DFT results

hexagonal InHf4C2Sb (P-6m2) by DFT-LDA -> average DOS within approximately ±0.2 eV of the Fermi level 0.341 states/eV per atom